Simulation summary

Crystal & Space group & Case & Method & Remark & Result \\
\hline
RuPt$_4$Cu$_2$Al & P4/mmm, #123 & point defect V$_{\mathrm{Cu}}$[0] (next to 4 Al and 8 Pt), cell size N$_{atoms}$ = 32 & DFT-PBEsol & - & density of states within about 0.4 eV of the Fermi level 0.939 states/eV per atom \\
NbCr$_3$C$_4$ & Pm$\bar{3}$m, #221 & - & MACE-MPA-0 (machine-learned potential) & - & volume 9.3 Å³ per atom \\
Ag$_4$TeO$_5$ & I4/m, #87 & - & DFT-PBEsol & - & density of states within about 0.2 eV of the Fermi level 0.256 states/eV per atom \\
Mg14YMn & P-6m2 & neutral Mn-on-Mg antisite (next to 12 Mg), 32-atom cell & PBEsol+DMFT & - & largest lasting moment of a d shell in the paramagnet 3.654 μB; largest instantaneous moment of a d shell 3.733 μB \\
SrAlSiH & P3m1, #156 & (11$\bar{2}$0) slab, film 12.6 angstroms in thickness & HSEsol & - & electron affinity 3.23 eV \\
HgZnTe$_2$ & P2, #3 & point defect Ag$_{\mathrm{Hg}}$ (site 1 of 2), 1 of 6 replaced & DFT-PBEsol & - & theoretical widest gap near the Fermi level 0.220 eV; theoretical gap between filled and empty levels 0.000 eV \\
Y8TeSeS6 & Immm & - & DFT (r2SCAN) & - & density 5.104 g/cm³; mean distance to the nearest neighbour 2.732 Å; lattice constant a 7.951 Å; lattice constant b 8.036 Å; lattice constant c 11.30 Å; mean distance from Se to its 6 nearest neighbours 2.913 Å \\
NbV$_4$In & F$\bar{4}$3m, #216 & point defect Vac$_{\mathrm{In}}$[0], pure-element reservoirs, 24-atom supercell & PET-MAD-S 1.6 (machine-learned potential) & - & defect formation energy 4.17 eV \\
CuCrS$_2$ & R3m, #160 & (11$\bar{2}$0) slab, film 5.2 angstroms in thickness & AM05 & - & largest spin moment on one atom 3.211 μB \\
vacancy-ordered double perovskite Rb$_2$PdBr$_6$ & - & (110) slab, film 3.6 angstroms in thickness & r2SCAN+D3(BJ)-ATM & - & ionization potential 6.58 eV \\
MgSc3Ni2 & P4/mmm & (110) surface, 6.7 Å film & DFT (r2SCAN) & - & mean distance to the nearest neighbour 2.693 Å; distance between the film's outermost nuclei 4.535 Å; shortest distance between two atoms 2.490 Å \\
ZrP$_2$O$_7$ & Pnnm, #58 & (001) slab, film 10.9 angstroms in thickness & hybrid DFT (HSE06) & - & surface energy 1.17 J/m² \\
Ta3C2N & Ama2 & - & DFT-PBEsol & - & energy of formation -0.58 eV per atom \\
PdIn$_6$ & P4/mmm, #123 & point defect Sn$_{\mathrm{In}}$ (site 1 of 3), 1 of 24 replaced & DFT-PBEsol & - & substitution energy 0.09 eV \\
SrMgAg$_2$Ga$_2$ & P$\bar{3}$m1, #164 & - & DFT-PBEsol & - & energy of formation -0.34 eV per atom \\
TiNi$_7$ & P$\bar{6}$m2, #187 & point defect Ti$_{\mathrm{Ni}}$[0] (site 1 of 3), cell size N$_{atoms}$ = 24 & GAM & - & density of states within about 0.4 eV of the Fermi level 1.147 states/eV per atom; spin polarisation near the Fermi level -22.93 %; net spin moment of the cell 2.502 μB; largest spin moment on one atom 0.543 μB \\
LiYW2O8 & P2/c & neutral Li vacancy, 48-atom cell & DFT (r2SCAN) & - & mean outward shift of the defect site's first shell of neighbours 0.138 Å; largest shift of a host atom 0.226 Å \\
Ni$_3$Si & I4/mmm, #139 & (100) slab, film 5.2 angstroms in thickness & HSE03 & - & density of states within about 0.2 eV of the Fermi level 0.779 states/eV per atom \\
PtAuAg$_2$ & R$\bar{3}$m, #166 & (11$\bar{2}$0) slab, film 4.2 angstroms in thickness & DFT-PBEsol & - & work function 4.84 eV \\
Mg$_3$Y$_3$CuZnGa & P3, #143 & point defect Ga$_{\mathrm{Y}}$[0], cell size N$_{atoms}$ = 27 & DFT (LDA) & - & density of states within about 0.4 eV of the Fermi level 0.694 states/eV per atom \\
RhNiZn$_2$ & P4/mmm, #123 & point defect Zn$_{\mathrm{Rh}}$[0], cell size N$_{atoms}$ = 32 & HSE12s & - & density of states within about 0.4 eV of the Fermi level 0.199 states/eV per atom \\
langasite-type Ba$_3$Ga$_3$Si$_2$NbO$_{14}$ & - & point defect Ge$_{\mathrm{Si}}$, 1 of 4 replaced & hybrid DFT (HSE06) & doubtful: it includes the strain energy of another functional's geometry & substitution energy 3.73 eV \\
SnSiGe2 & P3m1 & neutral Ge-on-Si antisite (next to 1 Ge and 3 Si), 32-atom cell, from the pure elements & PET-OMat-S (machine-learned potential) & - & defect formation energy -0.13 eV \\
In$_3$AlGa$_2$Sb$_6$ & P31m, #157 & - & DFT (r2SCAN) & - & bulk modulus 47 GPa \\